Calculations on HfZr [P-3m1] with r2SCAN meta-GGA yield a D(E) averaged from about 0.4 eV below to about 0.4 eV above E_F of 0.825 states/eV per atom.
Calculations on a neutral Mg-on-Sn antisite (Mg_Sn) in C15b Laves phase MgCu4Sn (24-atom cell) with AM05 yield a D(E) averaged from about 0.4 eV below to about 0.4 eV above E_F of 0.324 states/eV per atom.
With WC, we obtain for S at the N position (S_N) (next to 2 Hf, 1 Ti and 3 Zr) in HfZr2TiN4 [P2/m] (25% S) a D(E) averaged from about 0.4 eV below to about 0.4 eV above E_F of 0.356 states/eV per atom.
Calculations on Pb substituting for Pt in fluorite-type PtGa2 [Fm-3m] (1 in 8) with WC yield a D(E) averaged from about 0.4 eV below to about 0.4 eV above E_F of 0.373 states/eV per atom.
With GGA-PBE, we obtain for a neutral O interstitial (O_i) in ZnSnPAs [R3m] (28-atom cell) a D(E) averaged from about 0.4 eV below to about 0.4 eV above E_F of 0.118 states/eV per atom.
Calculations on HfTe2 [P-3m1] with PBE+D3(BJ) yield a D(E) averaged from about 0.4 eV below to about 0.4 eV above E_F of 0.279 states/eV per atom.
Calculations on B at the C position (B_C) in Hf2ZrCN [R3m] (25% B) with r2SCAN+rVV10 yield a D(E) averaged from about 0.4 eV below to about 0.4 eV above E_F of 0.481 states/eV per atom.
Calculations on Sc at the Ta position (Sc_Ta) (site 3 of 3) in Ta3WMo3 [R3m] (under -2.25% of biaxial strain in the (0001) plane, 1 in 12) with GGA-PBEsol yield a D(E) averaged from about 0.4 eV below to about 0.4 eV above E_F of 0.559 states/eV per atom.
With GGA-PBE, we obtain for rock-salt InN [Fm-3m] (remark: doubtful) a D(E) averaged from about 0.4 eV below to about 0.4 eV above E_F of 0.037 states/eV per atom.
Calculations on a neutral N-site vacancy (V_N) (next to 6 Mo) in MoWN2 [P-6m2] (32-atom cell) with GGA-PBEsol yield a D(E) averaged from about 0.4 eV below to about 0.4 eV above E_F of 0.469 states/eV per atom.
With GGA-PBEsol, we obtain for a neutral Sn-on-Si antisite (site 6 of 6) in Sn2Si3 [Cm] (30-atom cell) a D(E) averaged from about 0.4 eV below to about 0.4 eV above E_F of 0.140 states/eV per atom.
With GGA-PBEsol, we obtain for Co at the Ni position (Co_Ni) (site 1 of 4) in MnFe2Ni9 [P4/mmm] (5.56% Co) a D(E) averaged from about 0.4 eV below to about 0.4 eV above E_F of 0.865 states/eV per atom, a spin polarisation of the electronic states near the Fermi level of -30.44 %, a total spin magnetic moment of the cell of 29.25 Bohr magnetons and a largest single-site spin moment (m_max) of 3.145 Bohr magnetons.
With r2SCAN+rVV10, we obtain for Bi at the Ge position (Bi_Ge) in Pd2SiGe [Pmc2_1] (25% Bi) a D(E) averaged from about 0.4 eV below to about 0.4 eV above E_F of 0.304 states/eV per atom.
Calculations on Ge at the Al position (Ge_Al) (next to 9 Al and 3 Ti) in TiMoAl10 [R-3] (1 in 40) with r2SCAN meta-GGA yield a D(E) averaged from about 0.4 eV below to about 0.4 eV above E_F of 0.354 states/eV per atom.
With DFT-LDA, we obtain for Ta at the Nb position (Ta_Nb) in HfZrNbN3 [Imm2] (20% Ta) a D(E) averaged from about 0.4 eV below to about 0.4 eV above E_F of 0.335 states/eV per atom.
Calculations on Sn at the N position (Sn_N) in Ga2NAs [R3m] (1 in 7) with r2SCAN meta-GGA yield a D(E) averaged from about 0.4 eV below to about 0.4 eV above E_F of 0.134 states/eV per atom.
With rev-vdW-DF2, we obtain for a neutral C-site vacancy (V_C) (site 1 of 2) in GeSi9C2 [P1] (24-atom cell) a D(E) averaged from about 0.4 eV below to about 0.4 eV above E_F of 0.147 states/eV per atom.
With rSCAN, we obtain for a neutral Ni-site vacancy (V_Ni) in ε-FeSi-type NiSi (32-atom cell) a D(E) averaged from about 0.4 eV below to about 0.4 eV above E_F of 0.346 states/eV per atom.
Calculations on As at the P position (As_P) (8-fold site) in Sc3P2 [P4/m] (12.5% As) with GGA-PBEsol yield a D(E) averaged from about 0.4 eV below to about 0.4 eV above E_F of 0.838 states/eV per atom.
With DFT-LDA, we obtain for a neutral native O interstitial (O_i) in Ba2IrO4 [I4/mmm] (35-atom cell) a D(E) averaged from about 0.4 eV below to about 0.4 eV above E_F of 0.547 states/eV per atom.
Calculations on As at the Se position (As_Se) in PdSe2 [Pbca] (1 in 16) with r2SCAN meta-GGA yield a D(E) averaged from about 0.4 eV below to about 0.4 eV above E_F of 0.523 states/eV per atom.
Calculations on S at the N position (S_N) in δ-HfN (1 in 16) with DFT-LDA yield a D(E) averaged from about 0.4 eV below to about 0.4 eV above E_F of 0.295 states/eV per atom.
Calculations on WN(10-10) [P6_3mc] (5.1 Å film) with rev-vdW-DF2 (remark: doubtful) yield a D(E) averaged from about 0.4 eV below to about 0.4 eV above E_F of 0.793 states/eV per atom.
Calculations on a neutral Al-site vacancy (V_Al) (8-fold site) in Co4NiAl5 [P4/m] (30-atom cell) with GGA-PBE yield a D(E) averaged from about 0.4 eV below to about 0.4 eV above E_F of 0.507 states/eV per atom, a spin polarisation of the electronic states near the Fermi level of 0.56 %, a total spin magnetic moment of the cell of 0.106 Bohr magnetons and a largest single-site spin moment (m_max) of 0.026 Bohr magnetons.
With GGA-PBE, we obtain for Mn at the Si position (Mn_Si) in Sn3SiGe4 [P3m1] (1 in 4) a D(E) averaged from about 0.4 eV below to about 0.4 eV above E_F of 0.158 states/eV per atom, a spin polarisation of the electronic states near the Fermi level of 23.57 %, a total spin magnetic moment of the cell of 3.311 Bohr magnetons and a largest single-site spin moment (m_max) of 3.338 Bohr magnetons.
Calculations on Te at the S position (Te_S) in shandite-type Ni3Sn2S2 (1 in 8) with SCAN (remark: doubtful: the cell isn't fully relaxed) yield a D(E) averaged from about 0.4 eV below to about 0.4 eV above E_F of 0.450 states/eV per atom.
With PBE+D3(BJ), we obtain for Ga2AsSb [R3m] (remark: doubtful) a D(E) averaged from about 0.4 eV below to about 0.4 eV above E_F of 0.044 states/eV per atom.
With GGA-PBEsol, we obtain for Pb at the Ga position (Pb_Ga) in theta-CuGa2 (1 in 16) a D(E) averaged from about 0.4 eV below to about 0.4 eV above E_F of 0.279 states/eV per atom.
Calculations on a neutral Ti-site vacancy (V_Ti) (14-fold site) in ZrTi3Si8 [C222] (36-atom cell) with GGA-PBEsol yield a D(E) averaged from about 0.4 eV below to about 0.4 eV above E_F of 0.410 states/eV per atom.
With GGA-PBE, we obtain for Ag5CuSn2 [Pmm2] a D(E) averaged from about 0.4 eV below to about 0.4 eV above E_F of 0.257 states/eV per atom.
Calculations on C at the B position (C_B) in LaRu2Al2B [P4/mmm] (25% C) with GGA-PBE yield a D(E) averaged from about 0.4 eV below to about 0.4 eV above E_F of 0.402 states/eV per atom.
With GGA-PBEsol, we obtain for Cd substituting for Li (10-fold site) in Li2AuAlAs2 [R3m] (12.5% Cd) a D(E) averaged from about 0.4 eV below to about 0.4 eV above E_F of 0.166 states/eV per atom.